Simulation summary

With DFT (PBEsol), we obtain for TaPdPt2 in I4/mmm a logarithmic mean energy of the phonons that couple, with spin-orbit coupling of 15.3 meV and a product of λ and the phonons' mean square energy, with spin-orbit coupling of 50 meV².